We ran r2SCAN on Cu2HfSTe2 (space group C2/m, No. 12) and found that its lowest optical phonon at the zone centre (negative if imaginary) is 38.34 cm⁻¹, its mean lattice thermal conductivity at 300 K is 2.925 W/(m K) and its mean lattice thermal conductivity at 300 K with a single isotope of each element is 2.949 W/(m K).